Computed values

Crystal & Symmetry & System & expt. & Method & Remark & Result \\
\hline
ordered In0.5Ga0.25Al0.25P & No. 115 & (001) plane strained biaxially by +1%, remaining dimensions unchanged & - & LDA & - & harmonic average of the effective mass of holes over crystal directions 0.184 m0 \\
ordered PbS0.25Se0.75 & No. 25 & space group Pmm2 prior to optimization & - & rev-vdW-DF2 & doubtful & harmonic average of the effective mass of holes over crystal directions 0.124 m0 \\
CdO & No. 136 & - & - & GLLB-SC & - & harmonic average of the effective mass of holes over crystal directions 0.376 m0 \\
Zr2HfBa3O9 & No. 123 & - & - & LDA & doubtful & harmonic average of the effective mass of holes over crystal directions 1.179 m0 \\
ScInAsCl & No. 160 & - & - & rev-vdW-DF2 & - & harmonic average of the effective mass of holes over crystal directions 1.201 m0 \\
normal spinel Ga2MgO4 & - & (001) plane strained biaxially by +2%, remaining dimensions unchanged & - & PBE & doubtful & harmonic average of the effective mass of holes over crystal directions 1.512 m0 \\
HfSn3O8 & Cmmm & - & - & optB88-vdW & - & harmonic average of the effective mass of holes over crystal directions 1.672 m0 \\
B2NP & No. 187 & - & - & GFN1-xTB (tight binding) & doubtful: it relaxed to a cell whose proportions differ from the given one's by over 8% & harmonic average of the effective mass of holes over crystal directions 0.206 m0 \\
ordered Mg0.75Hg0.25S0.25Te0.75 & No. 25 & - & - & PBEsol & - & harmonic average of the effective mass of holes over crystal directions 0.311 m0; Hill shear modulus 12.70 GPa; Hill-averaged Young's modulus 34.49 GPa \\
CuI & No. 156 & +2% isotropic strain within the (0001) plane & unstrained CuI (F-43m): hole mass = 1.4 m_e (from emission band temperature shift, exciton-electron collision emission) & PBE+D3(BJ) & - & harmonic average of the effective mass of holes over crystal directions 0.667 m0; elastic strain energy 4.763 meV/atom; average in-plane stress (tensile positive) 1.456 GPa \\
SnHfSi2O8 & No. 3 & - & - & r²SCAN & doubtful & harmonic average of the effective mass of holes over crystal directions 2.486 m0 \\
ordered Mg0.25Cd0.125Zn0.625O & No. 8 & +0.5% isotropic strain within the (001) plane & - & PBEsol & - & harmonic average of the effective mass of holes over crystal directions 0.665 m0; elastic strain energy 0.251 meV/atom; average in-plane stress (tensile positive) 0.769 GPa \\
ZrO2 & No. 60 & [100], [001] shear strain component = +6.75% & - & PBEsol & - & harmonic average of the effective mass of holes over crystal directions 2.916 m0; elastic strain energy 19.62 meV/atom; τ_shear 7.314 GPa \\
Ge3N4 & I-43d & -0.75% biaxial strain in the (111) plane & - & PBEsol & doubtful & harmonic average of the effective mass of holes over crystal directions 1.471 m0 \\
TiGeSi2O8 & No. 71 & - & - & PBEsol & - & harmonic average of the effective mass of holes over crystal directions 1.481 m0 \\
SnAl2MgO6 & No. 155 & - & - & PBEsol & - & harmonic average of the effective mass of holes over crystal directions 0.651 m0 \\
ordered W0.5Mo0.5S2 & No. 187 & +3% isotropic strain within the (0001) plane & - & MS2 & - & harmonic average of the effective mass of holes over crystal directions 0.583 m0 \\
ordered Rb0.6Na0.4Br & No. 139 & - & - & PBE+D3(BJ) & - & harmonic average of the effective mass of holes over crystal directions 1.542 m0 \\
ordered Ba0.5Ca0.5Hf0.5Ti0.5O3 & No. 216 & - & - & r²SCAN & - & harmonic average of the effective mass of holes over crystal directions 1.237 m0 \\
AlRbO2 & No. 227 & - & - & GLLB-SC & doubtful & harmonic average of the effective mass of holes over crystal directions 1.595 m0 \\
TaScBa2O6 & No. 123 & - & - & TPSS & doubtful & harmonic average of the effective mass of holes over crystal directions 1.614 m0 \\
YGe2SbTe5 & No. 156 & under 1 GPa & - & GLLB-SC & - & harmonic average of the effective mass of holes over crystal directions 0.134 m0 \\
Ti2HfBa3O9 & No. 123 & - & - & SCAN & doubtful & harmonic average of the effective mass of holes over crystal directions 1.186 m0 \\
Zn3Be2Se2Te3 & No. 160 & - & - & PBE & - & harmonic average of the effective mass of holes over crystal directions 0.278 m0; Hill shear modulus 27.80 GPa; Hill-averaged Young's modulus 70.82 GPa; C11 89.79 GPa; C12 32.94 GPa \\
elpasolite-type InAgCs2F6 & - & - & - & r²SCAN & doubtful & harmonic average of the effective mass of holes over crystal directions 2.086 m0 \\
Al4In2P3As3 & No. 8 & - & - & PBEsol & - & harmonic average of the effective mass of holes over crystal directions 0.239 m0 \\
ZrPbO3 & No. 38 & -1% isotropic strain within the (001) plane & - & vdW-DF & - & harmonic average of the effective mass of holes over crystal directions 0.635 m0 \\
Ge2PBr & - & atomically thin sheet & - & PBE+D2 & doubtful & harmonic average of the effective mass of holes over crystal directions 0.424 m0 \\
Al2GaScO6 & No. 8 & - & - & r²SCAN & doubtful & harmonic average of the effective mass of holes over crystal directions 2.486 m0 \\
ordered Ga1.5Al0.5O3 & No. 8 & [010] axis strained uniaxially by -1.6% & - & PBE & - & harmonic average of the effective mass of holes over crystal directions 3.382 m0; elastic strain energy 2.463 meV/atom; uniaxial stress σ (positive in tension) -4.487 GPa \\
TiSiC2 & P3m1 & - & - & PBE & doubtful & harmonic average of the effective mass of holes over crystal directions 1.953 m0 \\
SnHfSrCaO6 & No. 47 & - & - & r²SCAN+rVV10 & doubtful & harmonic average of the effective mass of holes over crystal directions 1.198 m0 \\